Simulation summary

Compound & Space group & System & Method & Result \\
\hline
Li4UO5 & I4/m & +0.75% biaxial strain in the (001) plane & N12 & energy relative to the unstrained structure 0.258 meV per atom; average of the two in-plane principal stresses (tension taken as positive) 1.136 GPa \\
TiIrCoCu & F-43m & - & PBEsol+SOC & N(E) within ~0.2 eV of E_F 1.137 states/eV per atom; largest atomic spin magnetic moment 0.630 Bohr magnetons; largest single-atom μ_orb (magnitude) 0.046 Bohr magnetons \\